Compound	Symmetry	System	Functional	Result
ZrSi3C2Ge2	Pm	-	SevenNet-l3i5 (machine-learned potential)	shear modulus (Hill average) 25.05 GPa; Young's modulus (Hill average) 70.10 GPa; Poisson's ratio (Hill average) 0.399; longitudinal speed of sound in a polycrystal 5.878 km/s; transverse speed of sound in a polycrystal 2.406 km/s; elastic Debye temperature 318.2 K
Ge<sub>6</sub>SiC<sub>5</sub>	Cm, No. 8	-	PET-OMAD-S (machine-learned potential)	formation energy 0.66 eV/atom
CuSbBr2I2	P2/m	at 1.5 GPa	PBE+D3(BJ)	volume 29.0 Å³/atom
Mg<sub>4</sub>Sn<sub>2</sub>SiGeN<sub>8</sub>	P1, No. 1	-	PBEsol	lattice constant a 5.545 Å; lattice constant b 5.565 Å; lattice constant c 6.747 Å; density 4.532 g/cm³; mean distance to the nearest neighbour 1.925 Å